First-principles data

Formula; Space group; Case; Functional; Remark; Result
SnSiO4; No. 65; -3% biaxial strain in the (001) plane, other dimensions held; DFT-PBEsol; -; "lowest zone-center optical phonon frequency (negative if imaginary) 81.36 cm^-1; average electronic part of the relative permittivity 3.883"
L12 La3In; No. 221; -2% biaxial strain in the (110) plane; DFT-PBE; -; lowest zone-center optical phonon frequency (negative if imaginary) 36.85 cm^-1
MgAlPO5; P21/c; +1.12% shear strain between [010] and [001]; DFT-PBEsol; -; lowest zone-center optical phonon frequency (negative if imaginary) 81.42 cm^-1
GaTe; -; freestanding sheet; DFT (LDA); -; lowest zone-center optical phonon frequency (negative if imaginary) 44.22 cm^-1
AgCu11Al4; P-4m2; -; EAM (force field); doubtful: it relaxed to a cell whose proportions differ from the given one's by over 8%; lowest zone-center optical phonon frequency (negative if imaginary) 56.84 cm^-1
L12 ThRh3; -; -; DFT-PBEsol; -; lowest zone-center optical phonon frequency (negative if imaginary) 113.5 cm^-1
SnP; No. 107; -; PET-MAD-S 1.6 (machine-learned potential); -; lowest zone-center optical phonon frequency (negative if imaginary) 204.8 cm^-1
Sn6S5Se; No. 164; -; MACE-MPA-0 (machine-learned potential); -; lowest zone-center optical phonon frequency (negative if imaginary) -30.73 cm^-1
YSc2Al3N6; No. 8; -; PET-OMat-S (machine-learned potential); -; lowest zone-center optical phonon frequency (negative if imaginary) 108.2 cm^-1
Mn2AlAs3; No. 187; -; PET-OMat-S (machine-learned potential); -; lowest zone-center optical phonon frequency (negative if imaginary) 77.08 cm^-1
SnGe4C; No. 5; -; SevenNet-l3i5 (machine-learned potential); -; lowest zone-center optical phonon frequency (negative if imaginary) 35.15 cm^-1
Al2AsBi; No. 156; -; PBE+D3(BJ); -; lowest zone-center optical phonon frequency (negative if imaginary) 40.07 cm^-1
HfTi4N5; No. 87; -; PET-OMat-S (machine-learned potential); -; lowest zone-center optical phonon frequency (negative if imaginary) 157.4 cm^-1
K8SeS3; No. 221; -; PET-OMat-S (machine-learned potential); -; lowest zone-center optical phonon frequency (negative if imaginary) 64.05 cm^-1
Mg4S2TeSe; No. 115; -; PET-OMat-S (machine-learned potential); -; lowest zone-center optical phonon frequency (negative if imaginary) 32.08 cm^-1
ThNi2; No. 227; -; SevenNet-0 (machine-learned potential); -; lowest zone-center optical phonon frequency (negative if imaginary) 72.84 cm^-1